PBEsol gives CdHg$_5$Se$_2$Te$_4$ (Cm, No. 8) (at 1 GPa) a calculated band gap of 0.00 eV.
r²SCAN+D3(BJ)-ATM+SOC predicts that In$_3$Al$_2$N$_3$Sb$_2$ (R3m, No. 160) has a calculated band gap of 0.00 eV.
DSH predicts that ordered Cd$_{0.2}$Zn$_{0.8}$Te$_{0.8}$S$_{0.2}$ (I-4, No. 82) has a calculated band gap of 2.33 eV.
DD-r²SCANH predicts that Li$_2$NaTa$_3$O$_9$ (P-3m1, No. 164) has a calculated band gap of 4.47 eV.
DD-r²SCANH gives Ag2BeI4 (I-42m) a calculated band gap of 4.36 eV.
optB86b-vdW predicts that NiAs-type IrSn (P6$_3$/mmc, No. 194) (at 1.5 GPa) has a calculated band gap of 0.00 eV.
HSEsol predicts that ordered K$_{0.5}$Na$_{0.5}$GaSi (P4mm, No. 99) has a calculated band gap of 0.00 eV.
DD-r²SCANH gives indium arsenate (InAsO$_4$) (I4$_1$/a, No. 88) a calculated band gap of 4.64 eV.